Formula; Symmetry; Method; Mean bond length at the Ag site for 4-fold coordination [angstrom]
CuAgAl2S2Te2; P1, No. 1; HSE06 hybrid DFT; 2.666